Computed values

According to optB88-vdW, a nanosheet of MoTaSe4 [Pmmn, No. 59] (2 layers) has a N(E) within ~0.2 eV of EF of 0.584 states/eV per atom.

According to r²SCAN, Ru2TiTa [P4/mmm, No. 123] has a N(E) within ~0.2 eV of EF of 0.749 states/eV per atom and an average vF of 3.096 10⁵ m/s.

At the PBE level, the (111) surface of K [Im-3m] (7.6 Å film) shows a N(E) within ~0.2 eV of EF of 0.778 states/eV per atom.

According to PBEsol, the gamma-Ni(0 0 1) surface (5.2 Å film) has a N(E) within ~0.2 eV of EF of 1.618 states/eV per atom, a spin polarization around the Fermi energy of -78.90 % and a largest atomic spin magnetic moment of 0.779 Bohr magnetons.

According to rSCAN, the NiSi(1 1 0) surface [Pmmn, No. 59] (8.9 Å film) has a N(E) within ~0.2 eV of EF of 0.244 states/eV per atom.

According to PBEsol, a (001) film of CdIn2 (about 8 Å thick ({111} on the underlying cubic axes), with Al for the outermost In) (remark: doubtful: the k-mesh, or the interpolation on it, may be too coarse) has a N(E) within ~0.2 eV of EF of 0.755 states/eV per atom.

According to r²SCAN, a nanosheet of W3NbS5Se3 [Cm, No. 8] (2 layers) has a N(E) within ~0.2 eV of EF of 0.352 states/eV per atom.

At the AM05 level, the (110) surface of rock-salt ScN [Fm-3m] (7.9 Å film) shows a N(E) within ~0.2 eV of EF of 0.136 states/eV per atom.

According to LDA, the (100) surface of ZrLi [P4/nmm] (4.5 Å film) has a N(E) within ~0.2 eV of EF of 1.091 states/eV per atom.

At the PBEsol level, Al [Fm-3m, No. 225] shows a N(E) within ~0.2 eV of EF of 0.407 states/eV per atom and an average vF of 14.29 10⁵ m/s.

At the LDA level, a (111)-oriented slab of Ru (about 13 Å thick, with Pd for the outermost Ru) shows a N(E) within ~0.2 eV of EF of 1.197 states/eV per atom.

At the PW91 level, ThSi2-type BaGe2 [I41/amd] shows a N(E) within ~0.2 eV of EF of 0.374 states/eV per atom.

According to LDA, the RhMn(1 1 0) surface [Pm-3m, No. 221] (4.2 Å film) has a N(E) within ~0.2 eV of EF of 1.374 states/eV per atom, a spin polarization around the Fermi energy of 48.67 % and a largest atomic spin magnetic moment of 3.308 Bohr magnetons.

According to r²SCAN, the InAu(1 1 0) surface [P4/mmm, No. 123] (5.3 Å film) has a N(E) within ~0.2 eV of EF of 0.384 states/eV per atom.

At the PBEsol level, FeCoSi4 [R-3m] shows a N(E) within ~0.2 eV of EF of 0.597 states/eV per atom.

According to r²SCAN, the NbZrCN(11-20) surface [R3m, No. 160] (8.0 Å film) (remark: doubtful) has a N(E) within ~0.2 eV of EF of 0.359 states/eV per atom.

At the vdW-DF-C09 level, the MgCaSi(11-20) surface [P-6m2, No. 187] (4.6 Å film) shows a N(E) within ~0.2 eV of EF of 0.584 states/eV per atom.

According to PBE, MoP4 [C2/c, No. 15] has a N(E) within ~0.2 eV of EF of 0.093 states/eV per atom.

At the r²SCAN level, the Cu3Au-type InLa3(1 1 1) surface (8.8 Å film) shows a N(E) within ~0.2 eV of EF of 1.212 states/eV per atom.

At the LDA level, the TiSi(0 1 0) surface [Cmmm, No. 65] (4.1 Å film) shows a N(E) within ~0.2 eV of EF of 0.540 states/eV per atom.

According to PBE, L10 NiPd has a N(E) within ~0.2 eV of EF of 1.580 states/eV per atom, an average vF of 2.929 10⁵ m/s, a spin polarization around the Fermi energy of -73.70 % and a largest atomic spin magnetic moment of 0.797 Bohr magnetons.

At the PBE level, ZrNbC2 [R-3m] shows a N(E) within ~0.2 eV of EF of 0.325 states/eV per atom and an average vF of 6.201 10⁵ m/s.

According to r²SCAN, the ReZrSi(10-10) surface [P-62m, No. 189] (6.0 Å film) has a N(E) within ~0.2 eV of EF of 0.627 states/eV per atom.

According to PBE, a sheet of HfZrNbTe6 [Cm] (2 layers) has a N(E) within ~0.2 eV of EF of 0.534 states/eV per atom.